WK₃O₄F in P4̄3m / r²SCAN (remark: doubtful) / hole eff. mass (directional harmonic avg.): 6.437 mₑ
paraelectric LiNbO3 in R-3c / r2SCAN+SOC / hole eff. mass (directional harmonic avg.): 1.796 mₑ
Ga₅InAsP₅ in P3m1 / r²SCAN / hole eff. mass (directional harmonic avg.): 0.280 mₑ
Al₂GaN₃ in Amm2 / GGA-PBEsol / hole eff. mass (directional harmonic avg.): 0.487 mₑ